Computed values

* ionizing electron–HfF2(OH) collision producing HfF2 + OH⁺ + 2e in the gas phase: ωB97M-V//ωB97X-D3(BJ) (remark: not checked against measurements; the spin-orbit correction may lower a closed shell slightly too much) thermodynamic energy threshold E_thr at 0 K 18.40 eV
* loss of one I ligand from Al(CH3CH(CH2)CH3)I2* to form Al(CH3CH(CH2)CH3)I* and I* on Al3Ti(110) with Al termination: RPBE//rev-vdW-DF2 (remark: an adsorbate has partly split) transition-state energy relative to the adsorbed reactant 0.01 eV
* 4H-SiC (P6_3mc), Na replacing C (Na(C)), 4H polytype, hexagonal C site, charge state +3, Na relaxed off-center, resembling a vacancy-interstitial pair, free-carrier scattering neglected, defect concentration 1×10²⁰ cm⁻³, RTA at 300 K: PBEsol (partly with r2SCAN force constants) + T-matrix and Boltzmann transport (remark: the same calculation in r2SCAN missed its lab check on dopants that give free carriers; the defect's scattering is probably a little low; from a small supercell, whose images affect the defect strongly; rough, as a distortion around the defect is nearly unstable) phonon frequency at 50% cumulative lattice thermal conductivity 2.6 THz, phonon mean free path at 50% cumulative thermal conductivity 430 nm
* second transition state in the aqueous cleavage of the Si-C bond of Si(OSiH3)3-CH3 (a cluster model of a low-k organosilicate) by water (helped by NH3), 3 further explicit waters, etchant at 1 mol/L, associative path; at this point: Si-C breaks and H transfer: ωB97M-V/SMD//B3LYP-D4 WBI of the Si–C bond to the leaving group 0.23, charge of the central Si in Knizia's intrinsic atomic orbital scheme 1.86 e, IAO partial charge of the leaving carbon atom -1.01 e